Co15Sn(CO3)16 in R-3 by r²SCAN+U → shear modulus of elasticity 55 GPa, E-modulus 145 GPa
NbPdGe in Pnma by r²SCAN+rVV10 → shear modulus of elasticity 69 GPa, E-modulus 185 GPa
orthorhombic C2Ti3V in Imma, #74 by r2SCAN → shear modulus of elasticity 124 GPa, E-modulus 307 GPa
cubic SSc3Se3 in I4132, #214 by r2SCAN → shear modulus of elasticity 44 GPa, E-modulus 107 GPa
monoclinic Mg2O7Ta2 in P21/c, #14 by r2SCAN → shear modulus of elasticity 42 GPa, E-modulus 108 GPa
hexagonal Al3CuGe2Sc3 in P-62m, #189 by r²SCAN+rVV10 → shear modulus of elasticity 69 GPa, E-modulus 170 GPa
tetragonal La5Te4Zn in I4/m, #87 by r²SCAN+rVV10 → shear modulus of elasticity 28 GPa, E-modulus 73 GPa
tetragonal CuMg24Te32Zn7 in P-42m, #111 by r²SCAN+rVV10 → shear modulus of elasticity 12 GPa, E-modulus 34 GPa
monoclinic Mg3MnNi3O8 in C2/m, #12 by r²SCAN+U → shear modulus of elasticity 105 GPa, E-modulus 261 GPa
orthorhombic AlSiTi in Cmcm, #63 by r2SCAN → shear modulus of elasticity 99 GPa, E-modulus 236 GPa
hexagonal BaMo3Se3 in P63/m, #176 by r2SCAN → shear modulus of elasticity 33 GPa, E-modulus 83 GPa
SrCu4Sn2 in I4/mcm by r2SCAN → shear modulus of elasticity 36 GPa, E-modulus 95 GPa
tetragonal AlAs3Ca2Pt7 in I-4m2, #119 by r2SCAN → shear modulus of elasticity 45 GPa, E-modulus 122 GPa
orthorhombic TiNiSi in Pnma by r2SCAN → shear modulus of elasticity 115 GPa, E-modulus 286 GPa
triclinic Al8K8Li31O32 in P1, #1 by r2SCAN → shear modulus of elasticity 39 GPa, E-modulus 98 GPa
trigonal O8Re2Sn in P-3m1, #164 by r2SCAN → shear modulus of elasticity 9 GPa, E-modulus 24 GPa